Computed values

Crystal & Symmetry & System & Method & Remark & Result \\
\hline
the gas-phase dissociative ionization e⁻ + CH2C≡CH → CH2C + CH⁺ + 2 e⁻ & - & parent molecule: propargyl radical & ωB97M-V//ωB97X-D3(BJ) & not checked against measurements & 0 K thermochemical threshold energy 17.29 eV \\
amorphous Al$_2$O$_3$ film surface with an areal OH density of 7.2/nm² & - & reaction [C4H9O3P]H* + Hf(NMe2)4 → [C4H9O3P]Hf(NMe2)3* + HNMe2 (Hf(NMe2)4 = tetrakis(dimethylamido)hafnium) at a full inhibitor layer of butylphosphonic acid (bound by BuPO3H2 + OH* → PC4H10O3* + H2O; 5.4 per nm²), cell footprint 1.11 nm², gas pressure set to 10 Pa & transition-state theory on r2SCAN+rVV10 & not checked against measurements; a chelated product may be lower; a product has no bond to the surface, and might desorb; from a constrained structure, not a true saddle; one patch of a glass that a learned potential made; other bonds change too; the reference layer relaxed to a lower form; the slab has a lower form; the top may be a constrained point on the way into the layer; with estimated vibrations & log10 of the net rate per site in s⁻¹ at 150 °C, ignoring competing reactions -11.3; log10 of the net rate per site in s⁻¹ at 250 °C, ignoring competing reactions -10.2; log10 of the net rate per site in s⁻¹ at 350 °C, ignoring competing reactions -9.4 \\
bare ruthenium(0001) & - & reaction C2F3O2* → C2F3O* + O* at a full inhibitor layer of CF3COOH (bound by CF3COOH → C2O2F3* + ½ H2; 6.3 per nm²), supercell area of 1.57 nm² & r2SCAN+rVV10 & this method missed its lab check on layers' densities and losses; the products may lie far above their lowest places & ΔE$_r$ (products adsorbed on the surface) 0.89 eV \\
2Ga+1Al-backed N dangling-bond trap near Si$_3$N$_4$ on polar-face Al$_{0.25}$Ga$_{0.75}$N & - & 0.8 Å into the Al0.25Ga0.75N from interface 2, the N face, (000-1), of Al0.25Ga0.75N against Si3N4, total charge 0, reaction: N• + H2 → N-H + H & HISS + transition-state theory with a kT/h prefactor & one path at one site in one model; the released atom ends up bonded, not free; more than one step, with one saddle converged; not checked against measurements & log10 of the ZPE-corrected forward rate constant in s⁻¹ at 125 °C 8.2; log10 of the ZPE-corrected forward rate constant in s⁻¹ at 400 °C 10.3; log10 of the reverse-reaction rate per second with zero-point vibrational energy correction, 125 °C 4.2; log10 of the reverse-reaction rate per second with zero-point vibrational energy correction, 400 °C 8.0 \\
Al$_2$Lu & #227 & disorder due to antisite defects, degree of long-range order η = 0.76, 1 for perfect order, 0 for a random alloy & r2SCAN on PBEsol geometries & - & approximate percentage of the projected density of states at E$_F$ on Lu atoms 81 %; approximate percentage of the projected density of states at E$_F$ on Al atoms 19 % \\
[TeF$_2$(OH)$_2$] in water & - & seesaw-shaped, spin multiplicity 1 & B3LYP-D4/C-PCM with no outer waters & - & oxygen–hydrogen bond length for the most positive hydrogen 0.977 Å; zero-point vibrational energy (ZPVE) 78.3 kJ/mol; tellurium coordination number (CN) 4 \\
elementary step AlBr$_2$I* + * → AlBrI* + Br* on Al$_3$Ti(110) with Al termination & - & - & optB88-vdW//rev-vdW-DF2 & the same calculation in rev-vdW-DF2 missed its lab check & forward activation barrier from the adsorbed reactant 0.10 eV; energy of the activated complex relative to the reactant in the gas phase -2.15 eV \\
amorphous 10:1:1 indium-gallium-zinc oxide & - & O atom (bonded to 3 In and 1 Ga; 2.87 Å from the defect) at an O vacancy holding one H (charge +1; as H on metal; the missing O was bonded to 2 In and 1 Ga; nearest metals Ga at 2.0 Å, In at 2.4 Å, In at 2.7 Å, In at 3.1 Å and In at 3.3 Å) & r²SCAN & such values missed their lab check; a learned potential made the glass & nuclear quadrupole coupling constant C_Q of ¹⁷O -2.35 MHz; quadrupolar asymmetry 0.75 \\
freestanding Hf$_{0.5}$Zr$_{0.5}$O$_2$ membrane with (011) faces and 5 cation layers, derived from the monoclinic P21/c polymorph & - & alternating Hf and Zr planes, bare surfaces & r2SCAN+rVV10 & not checked against measurements & surface energy σ (mean of both faces) 2.03 J m⁻²; ΔE vs. bulk monoclinic (P21/c) 954.3 meV per cation; abs(E$_{vac}$(top face) − E$_{vac}$(bottom face)) 0.39 eV \\
bare a-InGaZnO$_4$ surface & - & C atom (bonded to 4 C) of intact adsorbed dicobalt hexacarbonyl tert-butylacetylene, coverage = 0.86/nm2 & HSE06 ΔSCF on r2SCAN+rVV10 geometries & its lab check passed, but had no case like this; one small patch, and a learned potential made the glass & C 1s binding energy (referenced to the vacuum level of the adsorbate-free surface, calibrated to one measured line) 290.99 eV \\
beta-silicon nitride & - & $\mathrm{Al_{Si}}$-$\mathrm{Si_{N}}$ complex, charge +2, C1 symmetry, local vibrational mode: the 2nd highest of 3, mostly of atoms other than the defect's Al, in a phonon gap & PBEsol at r2SCAN's lattice & its lab check passed, but had no case like this & harmonic wavenumber 769 1/cm \\
baddeleyite-type hafnium oxide & - & $\mathrm{Ag_{Hf}}$, total magnetic moment 1 μB for q = 0 and 0 μB for q = -1 & r²SCAN & one charge is never the lowest (negative U); from an extrapolated curve; such values missed their lab check & Franck–Condon relaxation energy in charge state 0 after a vertical transition from charge state -1 0.91 eV; Huang–Rhys factor in charge state 0, starting from the geometry of charge state -1 28 \\